DFT results

orthorhombic titanium disilicide (Fddd), carbon incorporated on the silicon sublattice (CSi), a shortest, b intermediate, c longest; PBEsol + defect scattering theory (remark: not checked against measurements; another form has nearly the same energy); residual resistivity in the dilute limit (averaged over directions): 7.46 μΩ cm per at.%
cubic cobalt disilicide (Fm-3m), molybdenum incorporated on the silicon sublattice (MoSi); PBEsol + defect scattering theory (remark: not checked against measurements); residual resistivity in the dilute limit: 14.1 μΩ cm per at.%
hexagonal elemental ruthenium (P63/mmc), cadmium at a substitutional site (CdRu); LAK + defect scattering theory; residual resistivity in the dilute limit (averaged over directions): 6.48 μΩ cm per at.%
cubic ruthenium monoaluminide (Pm-3m), zirconium incorporated on the ruthenium sublattice (ZrRu); r2SCAN + defect scattering theory (remark: not checked against measurements; may not be converged with the cell's size); residual resistivity in the dilute limit: 8.93 μΩ cm per at.%
Cu (Fm-3m), Se on Cu's site; r2SCAN + defect scattering theory; residual resistivity in the dilute limit: 8.67 μΩ cm per at.%
cubic cobalt monosilicide (P213), tantalum incorporated on the silicon sublattice (TaSi); r2SCAN + defect scattering theory (remark: not checked against measurements; only the initial slope, as a whole at.% may add far less; may not be converged with the cell's size); residual resistivity in the dilute limit: 78.6 μΩ cm per at.%
tetragonal niobium trialuminide (I4/mmm), magnesium incorporated on the aluminum sublattice (MgAl), Al 2b site, D0_22 structure; LAK + defect scattering theory (remark: not checked against measurements; only the initial slope, as a whole at.% may add far less; may not be converged with the cell's size); residual resistivity in the dilute limit (averaged over directions): 19.3 μΩ cm per at.%
Al3Sc (Pm-3m), Mo on Sc's site; PBEsol + defect scattering theory (remark: not checked against measurements); residual resistivity in the dilute limit: 13.8 μΩ cm per at.%
tetragonal moly disilicide (I4/mmm), molybdenum vacancy (VMo); PBEsol + defect scattering theory (remark: not checked against measurements; only the initial slope, as a whole at.% may add far less); residual resistivity in the dilute limit (averaged over directions): 89.4 μΩ cm per at.%
monoclinic AlCu (C2/m), off-center Cl on Cu's site, Cu sublattice 4i, first neighbor Al, first-neighbor distance 2.49 Å, cell choice β = 125°; PBEsol + defect scattering theory (remark: not checked against measurements; a host atom left its site as it relaxed); residual resistivity in the dilute limit (averaged over directions): 20.8 μΩ cm per at.%
Ta (Im-3m), Y on Ta's site; PBEsol + defect scattering theory; residual resistivity in the dilute limit: 3.72 μΩ cm per at.%
trigonal Al3Pd2 (P-3m1), palladium interstitial (Pd_i); LAK + defect scattering theory (remark: not checked against measurements); residual resistivity in the dilute limit (averaged over directions): 6.57 μΩ cm per at.%
Al8Mo3 (C2/m), interstitial N, cell with β = 101°; RPBE + defect scattering theory (remark: not checked against measurements; only the initial slope, as a whole at.% may add far less; may not be converged with the cell's size); residual resistivity in the dilute limit (averaged over directions): 6580 μΩ cm per at.%
NiSi (Pnma), Sb on Ni's site; PBEsol + defect scattering theory (remark: not checked against measurements); residual resistivity in the dilute limit (averaged over directions): 22.6 μΩ cm per at.%
RhAl (Pm-3m), off-center N on Al's site; LAK + defect scattering theory (remark: not checked against measurements); residual resistivity in the dilute limit: 38.8 μΩ cm per at.%
orthorhombic Al3Ni5 (Cmmm), aluminum-on-nickel antisite defect (AlNi), Ni(2a) site, setting with a < b; LAK + defect scattering theory (remark: not checked against measurements); residual resistivity in the dilute limit (averaged over directions): 22.7 μΩ cm per at.%